When ordered Sn0.3Si0.7 (space group R3m, no. 160) is calculated with r²SCAN, the bulk modulus is 73 GPa.
When ZrScRh10 (space group C2/m, no. 12) (under uniaxial strain of -2.25% in the [100] direction) is calculated with HISS, the density of states within about 0.4 eV of the Fermi level is 0.644 states/eV per atom, the energy relative to the unstrained cell is 4.991 meV/atom and the uniaxial stress, positive in tension is -5.091 GPa.
We ran r²SCAN on CdHfN2 (space group R-3m, no. 166) (+0.8% (0001) biaxial strain) and found that its strain normal to the (0001) plane is -0.532 %.
When KNa2TlBr4 (space group P2/m) is calculated with PBEsol+D3, the formation energy is -1.78 eV/atom.
We ran r²SCAN on SnHg2TeSSe (space group P21) and found that its volume is 32.6 Å³/atom.
We ran PET-OMat-S (machine-learned potential) on B19 TiPt (space group Pmma, no. 51) (under uniaxial strain of +4.5% in the [001] direction) (remark: without LO-TO splitting) and found that its highest zone-center phonon frequency is 243 cm-1.
When TiVCo2Bi2 (space group P-4m2) is calculated with MS0 (remark: doubtful), the net magnetic moment is 0.17 μB/atom.
When SrCaAu2Ga2 (space group P-3m1) (-0.75% uniaxial strain along [1-100]) is calculated with HISS, the density of states within about 0.2 eV of the Fermi level is 0.416 states/eV per atom, the energy relative to the unstrained cell is 0.428 meV/atom and the uniaxial stress, positive in tension is -0.685 GPa.
We ran PBEsol on Cd2GeO4 (space group C2/m) (remark: doubtful) and found that its mean electronic relative permittivity is 6.096.
We ran HSE06 on ordered Ba2In0.5Ga2.5Si (space group Imm2, no. 44) and found that its formation energy is -0.48 eV/atom.
When AlBiO3 (space group C2/m) is calculated with r²SCAN, the formation energy is -2.23 eV/atom.
We ran r2SCAN+SOC on NbMo2Se2Te4 (space group P3m1) (at 1.5 GPa) and found that its density of states within about 0.2 eV of the Fermi level is 0.459 states/eV per atom.